Simulation summary

r2SCAN on HSE06 geometries gives interstitial O in alpha-quartz SiO2 (P3221) (charge +1, spin 1/2, about C1 symmetry, nucleus: O with 2 Si at 1.58 to 1.64 Å, 3.34 Å from the atom with the most spin) a quadrupole coupling eQVzz/h of ¹⁷O of -5.23 MHz and a net spin on the atom (in its Voronoi cell) of 0.022 electrons.